Simulation summary

* InLaS2 [R3m]: DFT-r2SCAN formation energy -1.62 eV per atom
* GaAlBaB2O7 [R3]: DFT-r2SCAN formation energy -2.79 eV per atom
* Sn2Pb2S3Se [R3m]: MS-PBEl formation energy -0.38 eV per atom
* Sn3IrLa [I4mm]: DFT-r2SCAN formation energy -0.63 eV per atom
* CuMo2 [I4/mmm]: r2SCAN-L formation energy 0.28 eV per atom
* Zn5MgS4Se2 [P3m1]: DFT-r2SCAN formation energy -1.04 eV per atom
* Ti2Pt2GeSi [R3m]: revTPSS formation energy -0.86 eV per atom
* W3Ge2Si4 [C222]: LAK (remark: doubtful: it includes the strain energy of another functional's geometry) formation energy 0.04 eV per atom
* Ca2Li2Br3Cl3 [P1]: DFT-r2SCAN formation energy -2.31 eV per atom
* Al4Ga3ZnSr2 [P-4m2]: DFT-r2SCAN formation energy -0.40 eV per atom
* HgCdMg2Te4 [P3m1]: WC formation energy -0.54 eV per atom
* CaHfN2 [I41/amd]: DFT-r2SCAN formation energy -1.70 eV per atom
* Zn2Pt2La [P4/mmm]: MS2 formation energy -0.76 eV per atom
* CaYCdAg [F-43m]: DFT (LDA) formation energy -0.35 eV per atom
* InHfSe2 [R-3m]: DFT-HSE06 (remark: doubtful: it includes the strain energy of another functional's geometry) formation energy -1.06 eV per atom
* RuOsMg2O8 [P2]: DFT-HSE06 formation energy -1.47 eV per atom
* Sc2GaSi2 [P4/mbm]: DFT-r2SCAN formation energy -0.70 eV per atom
* SnTi2PbO6 [Amm2]: DFT-PBEsol formation energy -2.38 eV per atom
* Ta3S2 [I4/mmm]: HSE06+D3(BJ) formation energy -0.88 eV per atom
* CdBa2SeO6 [Fm-3m]: MS2 formation energy -1.89 eV per atom
* AgPtLa2 [P4/mmm]: DFT-PBEsol formation energy -0.62 eV per atom
* ScNa2Cl5 [P4/mmm]: DFT-PBEsol formation energy -1.88 eV per atom
* Ag2BrI [P42cm]: MS-B86bl (remark: doubtful: it includes the strain energy of another functional's geometry) formation energy -0.19 eV per atom
* SrN6 [Fddd]: optPBE-vdW formation energy -0.29 eV per atom [expt.: formation enthalpy 8.8 kJ/mol (298 K)]
* RuPtCuAl [Pmmm]: RPA@r2SCAN formation energy -0.41 eV per atom
* GaAl3Ca2Te8 [Pm]: rSCAN (remark: doubtful: it includes the strain energy of another functional's geometry) formation energy -0.90 eV per atom
* L10 RhV: DFT (LDA) formation energy -0.37 eV per atom
* TaTi2ZrN4 [R3m]: optB88-vdW (remark: doubtful: it includes the strain energy of another functional's geometry) formation energy -1.72 eV per atom
* orthorhombic KCN [Pmmn]: DFT-HSE06 formation energy -0.32 eV per atom [expt.: KCN (Fm-3m): formation enthalpy -113 kJ/mol (298 K)]
* GaBa2O4 [I4/mmm]: AM05 formation energy -2.36 eV per atom
* Nb2V2CN3 [P2/m]: vdW-DF3-opt2 formation energy -1.09 eV per atom
* MgAg2SiS3Se [Cm]: DFT-HSE06 formation energy -0.72 eV per atom